Simulation summary

ωB97X-D3(BJ) run on saddle point for the gas-phase PtF6 + SiH2I2 → PtF5I + SiH2FI ligand-exchange reaction, S = 1 pathway, step 2 of 2 finished: Pt–F distance (bond broken in the reaction) = 2.52 angstrom, Mayer bond order of the Pt–F bond broken in the reaction = 0.09, Si–I distance (bond broken in the reaction) = 4.52 angstrom, Mayer bond order of the Si–I bond broken in the reaction = 0.00, r(Pt–I) for the bond made in the reaction = 2.80 angstrom, Pt-I Mayer bond order (bond formed by the reaction) = 0.45